## orthorhombic MgAuSn2 (Cmcm)
WC results
D(E) averaged from about 0.2 eV below to about 0.2 eV above EF: 0.414 states/eV per atom

## wurtzite MgSe (P63mc), -0.75% uniaxial strain along [11-20]
HSE06 results
lattice parameter a: 4.225 Å
c: 6.819 Å
D_calc: 3.271 g/cm3
mean nearest-neighbour distance: 2.570 Å
shortest Se–neighbor distance in the first coordination shell: 2.570 Å
longest center-to-vertex distance in the Se coordination polyhedron: 2.579 Å
lab value: unstrained MgSe (hexagonal, P63mc): a = 4.145, c = 6.723 Å; unstrained MgSe (rock salt, Fm-3m): density = 4.21 g/cm³

## tetragonal CrPt4Zn (P4/mmm)
HSE06 results
remark: not the ground state; doubtful
formation energy per atom: -0.4 eV atom⁻¹

## rhombohedral Zr2GaB (R-3m), +0.5% biaxial strain in the (11-20) plane
MS0 results
theoretical band gap Eg: 0.0 eV

## monoclinic LiRuO3 (P21/c)
GGA-PBEsol results
formation energy per atom: -1.2 eV atom⁻¹

## Sc2Co3Si (P63/mmc)
r²SCAN results
remark: doubtful: two programs disagree under PBEsol
D(E) averaged from about 0.4 eV below to about 0.4 eV above EF: 0.928 states/eV per atom

## rhombohedral Cd3Be5Te8 (R3m)
HSE06 results
theoretical min. direct gap: 2.008 eV

## Cd3S2Te (Cm), +1.5% biaxial strain in the (001) plane
Stillinger-Weber (force field) results
atomic volume: 28 A^3/atom

## CuNb (Pm-3m)
GGA-PBEsol results
bulk elastic modulus: 185 GPa

## tetragonal Ba2LuRuO6 (P4/mmm)
HSE06 results
theoretical band gap Eg: 0.0 eV

## monoclinic C16H28CuN2O2 (C2/c), -0.75% biaxial strain in the (100) plane
rVV10 results
remark: doubtful
hole effective mass (harmonic mean over directions): 5.304 mₑ

## cubic SiCl4 (I-43m), at 1 GPa
r2SCAN+rVV10 results
hole effective mass (harmonic mean over directions): 1.652 mₑ
median photon energy of the optical transitions: 10.80 eV